We ran PBEsol+D3(BJ) on PbH4 (C2/c) (at 2 GPa) and found that its theoretical lowest direct band-gap energy E_dir is 3.772 eV.

When InNaSe2 (I-42d) is calculated with HSE06, the theoretical lowest direct band-gap energy E_dir is 2.428 eV and the m_h* (harmonic average over directions) is 0.577 mₑ.